Computed values

Mode I cleavage on (110) in intermetallic CuZn in Pm-3m (cleaved between atomic layers 2.06 Å apart, each surface terminated by both Cu and Zn) was studied in r2SCAN meta-GGA (remark: not checked against measurements), where its relaxed work of separation W_sep in the 1×1 surface cell (both surfaces combined) equals 2.67 J m-2, its sum of the unrelaxed surface energies of the two cleavage faces (γ1 + γ2) equals 2.72 J m-2, its maximum traction under rigid separation equals 19.3 GPa, its separation δ at maximum traction equals 0.5 Å and its rigid separation energy per cut bond equals 0.26 eV.
Within HSE06 ΔSCF on r2SCAN+rVV10 geometries, a C atom (bonded to H, 2 C and Hf) of intact adsorbed HfCp(NMe2)3 on bare β-Si3N4 (0001) surface (0.67 nm⁻² coverage) (remark: its lab check passed, but had no case like this; the surface is metastable, as it has a lower form; partly dissociated, with a bond stretched by over 18%; at best metastable, as a reacted form is lower; less sure, as electrons probably drifted into a level that the hole pulls down) is found to have a binding energy Eb of the carbon 1s level with respect to the vacuum level of the surface without adsorbates (calibrated to one measured line) of 289.86 eV.
Within HSE06 ΔSCF on r2SCAN geometries, a Zn atom (neighbours O at 1.86, 1.91 and 1.94 Å; nearest metal Zn at 2.76 Å; 2.15 Å from the defect) at an O vacancy (charge +2; the missing O was bonded to 3 Zn; nearest metals Zn at 2.1 Å, Zn at 2.7 Å, Zn at 2.7 Å, Ga at 3.2 Å and Zn at 3.3 Å) in amorphous Ga-Zn-O with Ga:Zn = 1:2 (remark: not checked against measurements; a learned potential made the glass; includes a lasting rearrangement of the glass; without the cell's charged background, about 0.2 eV higher per unit of positive charge) is found to have a Zn 2p core-level binding energy shift relative to the Zn average in the defect-free film of 0.71 eV.
Within LC-ωPBE-D3(BJ)/SMD//B3LYP-D4, Si-O bond breaking by HF(aq) in SiO2 modeled as a Si(OH)3-OSi(OH)3 cluster (associative pathway, 2 additional explicit waters, etchant concentration 1 mol/L) (remark: this method missed its lab check) is found to have an activation free energy at 25 °C (largest rise from the reactants or any earlier minimum) of 60.8 kJ mol⁻¹ and a log10 k (Eyring, per bond, k in s⁻¹, 25 °C, 1 M etchant) of 2.1.
interstitial H near the interfaces of HfO2 on an interfacial SiO2 layer on Si(001) (2.8 Å inside a-SiO2, from interface 3, the second interface of SiO2 with HfO2, bonded to 1 O in the +1 charge state and to 1 Si in the -1 state) was studied in TASK (remark: one site in one model; its depth differs with its charge; the same calculation in HSE06 missed its lab check), where its Fermi energy relative to the Si VBM at which charge states +1 and -1 are equally stable equals 0.46 eV.
Within PBEsol + Kubo-Greenwood, a random distribution of Cu on the Ta sublattice of tantalum monocarbide in Fm-3m (6% of Ta sites, equivalent to 2.9 per 100 total lattice sites, no thermal vibrations, isotropic average) is found to have a ρ_res of 32.9 μΩ-cm and a concentration-normalised residual resistivity of the defects of 11 μΩ cm per % of sites.
Within HSE06 hybrid DFT, a complex of a nitrogen substitutional on oxygen and a nitrogen substitutional on oxygen (N_O–N_O) in hafnium zirconate in Pc (alloy with ordered site occupancies, energetically preferred defect structure taken separately for each charge) (remark: the spin is unsure; not checked against measurements) is found to have a lowest principal value of the force dipole tensor at defect charge q = +2, Fermi level at the top of the valence band (positive when it dilates the crystal) of 5.9 eV, a middle principal elastic dipole moment at charge +2, Fermi level at VBM (sign convention: positive expands the crystal) of 9.4 eV and a largest principal value of the elastic dipole tensor in charge state +2 with the Fermi level at the VBM (positive for lattice expansion) of 16.5 eV.
Within HSE06 on r2SCAN geometries, a Ga atom (with a share of the trapped electrons; neighbours O at 1.83, 1.91 and 1.97 Å; nearest metal Zn at 2.34 Å; 4.07 Å from the defect) at interstitial H (charge -1; as a hydroxyl; nearest metals Zn at 2.2 Å, Zn at 2.3 Å, Zn at 2.4 Å, Zn at 2.5 Å and Zn at 2.8 Å) in amorphous Ga-Zn oxide (Ga:Zn = 1:1) (remark: such values missed their lab check; a learned potential made the glass; metals trap two of the electrons; includes a lasting rearrangement of the glass; the sign means little, as η is near 1) is found to have a ⁷¹Ga quadrupole coupling constant (C_Q) of -31.4 MHz and a quadrupolar asymmetry parameter ηQ of 0.94.
a bilayer of GaSe-type Ga2SSe (Se-Ga-Ga-S from the bottom) on HfS2 sliding from AbC AccA to AbC BaaB stacking (stacking sequence read from the bottom up, capital letters denote anions, lattice-matched by strain) was studied in rev-vdW-DF2 (remark: not checked against measurements), where its unit cell length a equals 3.654 Å, its shift in the vacuum electrostatic potential step, Δ(V_above − V_below) equals -70.1 mV and its switchable 2D polarisation (half the magnitude of the change in vertical dipole per unit area) equals 0.310 pC/m.
Within r2SCAN+rVV10, wz-AlN with a cation-site Nd concentration of 4.17% (fully relaxed, one Al46Nd2N48 SQS, uniform switching through the layered hexagonal (P6_3/mmc) structure) (remark: this method missed its lab check; real films switch at far lower fields) is found to have an intrinsic coercive field from the maximum slope of the switching path, forward of 32.1 MV/cm and an intrinsic switching field from the maximum slope of the energy path, backward of 32.1 MV/cm.
Within r2SCAN+rVV10, CaTiO3 perovskite, Ca site shared with 1 Bi and 1 K per 8 formula units (most stable configuration found, relaxed to zero stress, Pmm2, apc ≤ bpc ≤ cpc) (remark: not checked against measurements; the perovskite cell's tilts and polarity may come from its cation order; functionals give different space groups; includes local shifts around the defects) is found to have a mean polar off-centring of titanium along the a axis of 0.000 Å, an average polar shift of Ti in the b direction of 0.000 Å and an average Ti polar off-centering along c of 0.187 Å.
Within TASK, a near-interface V_O plus H for Al2O3 on As-terminated GaAs(001) (1.8 Å from the upper As-terminated (001) face of GaAs, interface 1, into amorphous Al2O3) (remark: one site in one model; a metastable level in HSE06; its depth differs with its charge; the same calculation in HSE06 missed its lab check) is found to have a (+1/0) charge transition level above the VBM of GaAs of 0.98 eV.
Within rev-vdW-DF2, HCOOH on CH2CHCH2-precovered Ir(211) (1.8 CH2CHCH2/nm²) (A = 1.09 nm²) is found to have a minimum bond length from adsorbed-species oxygen to surface iridium of 1.99 Å, a minimum bond length from adsorbed-species carbon to surface iridium of 2.13 Å, a longest O-C bond length in the adsorbate of 1.39 Å, an intramolecular C–H bond length of the adsorbed species of 1.11 Å and an intramolecular O–H bond length of the adsorbed species of 0.98 Å.
Within HSE06 on r2SCAN+rVV10 geometries, Li/P co-doped rocksalt AlN with 8.33% Li and 8.33% P on the cation sites (fully relaxed, single Al40Li4P4N48 SQS) (remark: the same calculation in r2SCAN+rVV10 missed its lab check) is found to have an energy referenced to the wurtzite polymorph of 215.3 meV per formula unit.
ruthenium metal in Fm-3m ([111] tensile test at a constant confining pressure of 4 GPa, other stresses relaxed, stress and strain measured from the hydrostatically compressed state) was studied in r2SCAN meta-GGA (remark: past the first instability in r2SCAN), where its transverse strain ε⊥ orthogonal to [1-10] and the load under an applied tensile strain of 5% equals -0.8 %, its transverse strain ε⊥ orthogonal to [1-10] and the load under an applied tensile strain of 7.5% equals -1.1 %, its transverse strain ε⊥ orthogonal to [1-10] and the load under an applied tensile strain of 10% equals -1.5 %, its transverse strain ε⊥ orthogonal to [1-10] and the load under an applied tensile strain of 12.5% equals -1.8 %, its transverse strain ε⊥ orthogonal to [1-10] and the load under an applied tensile strain of 15% equals -2.1 % and its transverse strain ε⊥ orthogonal to [1-10] and the load under an applied tensile strain of 17.5% equals -2.4 %.
Within optB88-vdW on rev-vdW-DF2 geometries, an ordered monolayer of the carboxylic acid C12H25NO2 (R-COOH → RCOO* + H*, R = 11-aminoundecyl, H* on a surface anion) on clean (10-10) facet of GaN (coverage 3.04 molecules nm⁻², 1 per surface cell) (remark: not checked against measurements) is found to have a reaction energy per molecule relative to the uncoated surface and gas-phase molecules (negative = favorable) of -4.82 eV.
A vacancy of O next to interstitial H in rhombohedral LaAlO3 in R-3c (charge +1) was studied in r2SCAN meta-GGA (remark: such values missed their lab check, which had only other elements; the H fills the vacancy), where its initial-state Al 2p BE shift vs. the perfect crystal (avg. of 2 atoms, 2.0 Å from defect center) equals 0.24 eV, its La 3d binding energy shift relative to defect-free bulk in the initial-state approximation (single atom 2.6 Å from the defect centre) equals 0.22 eV, its initial-state La 3d BE shift vs. the perfect crystal (avg. of 2 atoms, 2.7 Å from defect center) equals 0.09 eV and its La 3d binding energy shift relative to defect-free bulk in the initial-state approximation (single atom 2.9 Å from the defect centre) equals 0.04 eV.
Within RPBE on rescaled r2SCAN geometries, helium trapped by the silicon vacancy in titanium monosilicide in Pnma (remark: not checked against measurements) is found to have a log₁₀ cv for 50% He trapping at 100 °C (cv in vacancies per host atom) of -37.2, a log₁₀ cv for 50% He trapping at 400 °C (cv in vacancies per host atom) of -20.7 and a log₁₀ cv for 50% He trapping at 800 °C (cv in vacancies per host atom) of -13.1.
Within PBEsol (partly with r2SCAN force constants) + T-matrix and Boltzmann transport, a gallium substitutional on zinc (Ga_Zn) in zincblende zinc(II) selenide (defect charge +1, concentration 1e20 cm⁻³, carrier-phonon scattering not included) (remark: the same calculation in r2SCAN missed its lab check on dopants that give free carriers; the defect's scattering is probably a little low) is found to have a defect contribution to the mean phonon scattering rate at 0.5 THz of 0.0088 ns⁻¹, a defect contribution to the mean phonon scattering rate at 1 THz of 0.13 ns⁻¹, a defect contribution to the mean phonon scattering rate at 1.5 THz of 1.9 ns⁻¹, a defect contribution to the mean phonon scattering rate at 2 THz of 19 ns⁻¹ and a defect contribution to the mean phonon scattering rate at 3 THz of 21 ns⁻¹.
vacancy-compensated La-doped Pca2₁ ZrO2, La on 6.25% of cation sites and vacancies on 1.56% of O sites (uniform switching with polar-spacer interchange, (111) film, ε_biax = 0%, one quasirandom Zr30La2O63 cell) was studied in r2SCAN+rVV10, where its average anion displacement during polarization switching, measured against the cations equals 0.507 Å and its effective anion charge averaged over the switching path equals -1.97 e.
Cl_i diffusion in vanadium aluminium carbide in P63/mmc (along the fastest diffusion direction, in the (001) plane) was studied in r2SCAN + harmonic transition-state theory (remark: not checked against measurements; one saddle of the network is mostly a move of host atoms, with an assumed prefactor; most of the impurity would be trapped at vacancies, so a measured diffusivity would be lower), where its log₁₀ D (D in m²/s) at 100 °C equals -31.6, its log₁₀ D (D in m²/s) at 400 °C equals -20.3, its log₁₀ D (D in m²/s) at 800 °C equals -15.0, its effective activation energy of diffusivity, −kB d(ln D)/d(1/T), at 400 °C equals 1.89 eV and its log₁₀ of the diffusivity prefactor in m²/s at 400 °C equals -6.1.
Within ωB97X-D3(BJ), the TS of the protolysis Si(OCH3)(OH)3(g) + H2O(g) → Si(OH)4(g) + CH3OH(g) (on the singlet potential energy surface) is found to have a Si···O separation in the bond undergoing cleavage of 1.80 Å, a Mayer bond order for the Si-O bond being cleaved of 0.74, a H···O separation in the bond undergoing cleavage of 1.32 Å, a Mayer bond order for the H-O bond being cleaved of 0.37, a r_Si–O (forming bond) of 1.89 Å and a Mayer bond order of the incipient Si···O bond of 0.80.
Within r2SCAN meta-GGA, an arsenic substitutional on aluminum (As_Al) in alpha-aluminium oxide (spin state with total moment 1 μB for defect charge -1 and 0 μB for defect charge -2) (remark: such values missed their lab check) is found to have a full width at half maximum of the emission band at 0 K for hole capture at charge -2 of 0.67 eV.
A complex of a vacant gallium site and a silicon substitutional on gallium (Va_Ga–Si_Ga) in zincblende gallium(III) arsenide (charge -1, spin 1/2, about C1 symmetry, nucleus: As with 4 Ga at 2.45 to 2.48 Å, 4.08 Å from the atom with the most spin) was studied in HSE06 hybrid DFT (remark: the isotropic part lacks core polarization; in a test radical the isotropic part was over 25% off the all-electron value), where its arsenic-75 hyperfine tensor eigenvalue with the smallest absolute value equals 1.74 MHz, its ⁷⁵As A-tensor principal value (second largest in magnitude) equals 2.55 MHz and its ⁷⁵As hyperfine principal component Azz (largest in magnitude) equals 52.9 MHz.
Within PBEsol on r2SCAN geometries, vacancy-assisted lanthanum migration in titanium aluminum carbide (Ti2AlC) in P63/mmc (occupying the Al lattice site, associated with a missing Al atom) (remark: the same calculation in r2SCAN missed its lab check; diffusion in real samples may be far faster) is found to have an activation energy for diffusion including the vacancy formation energy relative to bulk aluminum of 3.35 eV.
the gas-phase dissociation AlCl3(NMe3) → AlCl2(NMe3) + Cl was studied in CCSD(T)//ωB97X-D3(BJ) (remark: not checked against measurements), where its D_0 equals 5.41 eV.
interstitial O in amorphous InGaZnO4 of low density (5.53 g/cm³) was studied in HSE06 (relaxed in HSE06) (remark: a learned potential made the glass; not checked against measurements, and a related check on crystals missed), where its standard deviation over sites of the effective correlation energy U equals 0.36 eV.
Within r2SCAN meta-GGA, Ir solute in nickel disilicide in Fm-3m (chemical potentials bounded by the elemental phases or spontaneous vacancy formation, competing compounds not considered) (remark: this method missed its lab check; this route is in doubt) is found to have an activation energy for Ni-vacancy-mediated diffusion at equilibrium under Ni-rich conditions, referenced to the most stable site of 6.59 eV and an equilibrium Ea for Ni-vacancy-assisted diffusion from the ground-state site, Si-rich of 6.26 eV.
a bilayer of GaSe-type GaInS2 (S-In-Ga-S from the bottom) on GaSe in AbbA CbbC stacking (stacking sequence read from the bottom up, capital letters denote anions, lattice-matched by strain) was studied in DFT-LDA (remark: not checked against measurements), where its E_rel vs. AbbA BaaB stacking equals 3.04 meV per unit cell, its vdW gap d_vdW (atomic plane to atomic plane) equals 2.961 Å, its ΔV (top vacuum − bottom vacuum) equals 287.7 mV, its wavenumber of the rigid-layer shear mode equals 14.9 1/cm and its rigid-layer LBM frequency equals 25.0 1/cm.
an additional gallium atom in the amorphous Ti42Si8N50 matrix (largest-void insertion with ionic relaxation, mean of the per-site values) was studied in r2SCAN meta-GGA (remark: a learned potential made the glass), where its q_Bader(Ga) at the lowest-barrier saddle point equals 0.88 e, its atoms-in-molecules (AIM) volume of Ga at the saddle of the easiest diffusion jump equals 14.0 Å3, its magnetic moment of Ga at the saddle point of the lowest-barrier hop equals 0 μB and its distance between Ga and the closest neighboring atom at the saddle point of the lowest-barrier jump equals 1.92 Å.
Within HSE06 hybrid DFT, H_i near the Si3N4/GaN interface, both polar faces of GaN (5.0 Å into amorphous Si3N4 from interface 1, Ga face (0001) of GaN against Si3N4, bonded to 1 N at charge +1 and to 1 Si at charge -1) (remark: one site in one model) is found to have a total spin magnetic moment (q = 0) of 1 μB, a d_min of the H atom (bond to Si, q = 0) of 1.510 Å, an IAO atomic charge of H for the defect in charge state 0 of -0.20 e and a Hirshfeld spin moment of the N atom carrying the most spin, charge state 0 of 0.62 μB.
Au_5 cluster on TiN(111) with F at 100% of the next-layer N sites (lowest total energy among the structures sampled, no cluster-surface reaction) was studied in DFT (PBEsol) (remark: the same calculation in r2SCAN+rVV10 missed its lab check; a larger cell may hold a lower, longer shape; rests on an intact structure that is metastable against reacting with the surface; an idealized termination), where its fragmentation energy into adsorbed clusters of 3 and 2 atoms equals 2.53 eV.